Calculations on Mg3ZnO4 [Pm-3m] with r²SCAN+rVV10 (remark: doubtful: it includes the strain energy of another functional's geometry) yield a formation energy referenced to the Fm-3m phases of MgO and ZnO of -1.791 meV/atom.